Simulation summary

* amorphous gallium zinc oxide with an atomic Ga:Zn ratio of 2:1, O atom (bonded to 2 Ga and 1 Zn; 3.15 Å from the defect) at an O vacancy holding one H (charge -1; as H on metal; the missing O was bonded to 3 Ga; nearest metals Ga at 1.5 Å, Ga at 1.7 Å, Ga at 2.1 Å, Zn at 3.6 Å and Ga at 3.6 Å): HSE06 on r2SCAN geometries (remark: such values missed their lab check; a learned potential made the glass; metals trap two of the electrons) quadrupole coupling C_Q of ¹⁷O 5.52 MHz
* amorphous In-Ga-Zn oxide (In:Ga:Zn = 3:1:2), O atom (bonded to 1 In and 2 Ga; 3.28 Å from the defect) at an O vacancy holding one H (charge -1; as H on metal; the missing O was bonded to 1 In and 2 Zn; nearest metals Zn at 1.8 Å, Zn at 2.0 Å, In at 2.1 Å, In at 3.3 Å and Ga at 3.4 Å): LAK on r2SCAN geometries (remark: such values missed their lab check; a learned potential made the glass; it may ionize in a larger cell; metals trap two of the electrons, and in HSE06 such forms are almost never as stable as charge +1) quadrupole coupling C_Q of ¹⁷O 4.83 MHz
* amorphous In-Ga-Zn oxide (In:Ga:Zn = 2:3:1), O atom (bonded to 1 In, 2 Ga and 1 Zn at 1.95 to 2.21 Å), defect-free, quenched sample 8: r2SCAN meta-GGA (remark: such values missed their lab check; a learned potential made the glass) quadrupole coupling C_Q of ¹⁷O -2.90 MHz, field-gradient asymmetry η 0.38
* amorphous form of Ga2O3, O atom (bonded to 3 Ga at 1.81 to 2.16 Å), defect-free, quenched sample 7: r2SCAN meta-GGA (remark: such values missed their lab check; a learned potential made the glass) quadrupole coupling C_Q of ¹⁷O 5.68 MHz, field-gradient asymmetry η 0.20
* amorphous phase of In-Ga-Zn-O with 2:1:1 cation stoichiometry, O atom (bonded to 4 In at 2.14 to 2.58 Å), defect-free, quenched sample 8: r2SCAN meta-GGA (remark: such values missed their lab check; a learned potential made the glass) quadrupole coupling C_Q of ¹⁷O 2.05 MHz, field-gradient asymmetry η 0.80
* amorphous phase of In-Ga-Zn-O with 1:3:2 cation stoichiometry, O atom (bonded to 3 Ga at 1.79 to 2.02 Å), defect-free, quenched sample 6: HSE06 on r2SCAN geometries (remark: such values missed their lab check; a learned potential made the glass) quadrupole coupling C_Q of ¹⁷O 6.57 MHz
* amorphous indium gallium oxide with an atomic In:Ga ratio of 1:5, O atom (bonded to 1 In and 2 Ga at 1.88 to 2.01 Å), defect-free, quenched sample 7: r2SCAN meta-GGA (remark: such values missed their lab check; a learned potential made the glass) quadrupole coupling C_Q of ¹⁷O 5.08 MHz, field-gradient asymmetry η 0.71
* amorphous In-Ga oxide (In:Ga = 2:1), O atom (bonded to 2 In and 2 Ga; 2.43 Å from the defect) at interstitial H (charge +1; as a hydroxyl; nearest metals In at 2.5 Å, In at 2.6 Å, In at 2.8 Å, Ga at 2.8 Å and In at 3.1 Å): LAK on r2SCAN geometries (remark: such values missed their lab check; a learned potential made the glass) quadrupole coupling C_Q of ¹⁷O -2.21 MHz
* amorphous In-Zn oxide (In:Zn = 1:2), O atom (bonded to 1 In and 3 Zn; 3.28 Å from the defect) at an O vacancy (charge +2; the missing O was bonded to 3 Zn; nearest metals Zn at 2.1 Å, Zn at 2.2 Å, Zn at 2.8 Å, Zn at 2.8 Å and Zn at 3.2 Å): LAK on r2SCAN geometries (remark: such values missed their lab check; a learned potential made the glass) quadrupole coupling C_Q of ¹⁷O 1.38 MHz
* amorphous gallium zinc oxide with an atomic Ga:Zn ratio of 5:1, O atom (bonded to 3 Ga; 3.24 Å from the defect) at interstitial H (charge -1; as a hydroxyl; nearest metals Zn at 2.3 Å, Ga at 2.3 Å, Ga at 2.4 Å, Ga at 2.7 Å and Ga at 3.0 Å): HSE06 on r2SCAN geometries (remark: such values missed their lab check; a learned potential made the glass; metals trap two of the electrons; includes a lasting rearrangement of the glass) quadrupole coupling C_Q of ¹⁷O 4.37 MHz
* amorphous indium zinc oxide with an atomic In:Zn ratio of 2:1, O atom (bonded to 1 In and 3 Zn; 3.02 Å from the defect) at an O vacancy holding two H (charge 0; as two H on metals; the missing O was bonded to 1 In and 2 Zn; nearest metals Zn at 2.0 Å, In at 2.1 Å, Zn at 2.3 Å, In at 3.4 Å and In at 3.4 Å): HSE06 on r2SCAN geometries (remark: such values missed their lab check; a learned potential made the glass) quadrupole coupling C_Q of ¹⁷O 2.77 MHz
* amorphous phase of In-Ga-Zn-O with 1:3:6 cation stoichiometry, O atom (bonded to 1 Ga and 2 Zn; 3.59 Å from the defect) at an O vacancy holding two H (charge +2; as one H on metal and a hydroxyl; the missing O was bonded to 3 In and 1 Zn; nearest metals In at 2.2 Å, In at 2.4 Å, Zn at 2.5 Å, In at 3.1 Å and In at 3.2 Å): LAK on r2SCAN geometries (remark: such values missed their lab check; a learned potential made the glass) quadrupole coupling C_Q of ¹⁷O 5.37 MHz
* amorphous indium zinc oxide with an atomic In:Zn ratio of 5:1, O atom (bonded to 2 In and 1 Zn; 3.96 Å from the defect) at an O vacancy holding two H (charge 0; as two H on metals; the missing O was bonded to 3 In; nearest metals In at 1.8 Å, In at 2.3 Å, In at 2.4 Å, In at 3.1 Å and In at 3.3 Å): r2SCAN meta-GGA (remark: such values missed their lab check; a learned potential made the glass) quadrupole coupling C_Q of ¹⁷O -3.45 MHz, field-gradient asymmetry η 0.76
* amorphous phase of In-Ga-Zn-O with 5:1:3 cation stoichiometry, O atom (bonded to 2 In, 1 Ga and 1 Zn; 3.07 Å from the defect) at an O vacancy with one H 2.5 Å away (charge -1; as H on metal; the missing O was bonded to 2 In, 1 Ga and 1 Zn; the metals nearest to the vacant site are In at 1.8 Å, In at 1.9 Å, In at 2.7 Å, In at 3.3 Å and Ga at 3.6 Å): LAK on r2SCAN geometries (remark: such values missed their lab check; a learned potential made the glass; it may ionize in a larger cell; metals trap two of the electrons, and in HSE06 such forms are almost never as stable as charge +1) quadrupole coupling C_Q of ¹⁷O -3.37 MHz
* amorphous Ga-Zn oxide (Ga:Zn = 1:1), O atom (bonded to 2 Ga and 1 Zn; 3.05 Å from the defect) at an O vacancy holding one H (charge +1; as H on metal; the missing O was bonded to 3 Ga; nearest metals Ga at 1.9 Å, Ga at 2.4 Å, Ga at 2.8 Å, Zn at 2.9 Å and Zn at 3.4 Å): HSE06 on r2SCAN geometries (remark: such values missed their lab check; a learned potential made the glass) quadrupole coupling C_Q of ¹⁷O 6.06 MHz
* amorphous phase of In-Ga-Zn-O with 1:4:1 cation stoichiometry, O atom (bonded to 2 Ga and 1 Zn; 3.72 Å from the defect) at interstitial H (charge -1; as H on metal; nearest metals In at 1.9 Å, Ga at 1.9 Å, Zn at 2.6 Å, Ga at 2.8 Å and Zn at 3.1 Å): LAK on r2SCAN geometries (remark: such values missed their lab check; a learned potential made the glass; usually not the lowest form at this charge; includes a lasting rearrangement of the glass) quadrupole coupling C_Q of ¹⁷O 4.47 MHz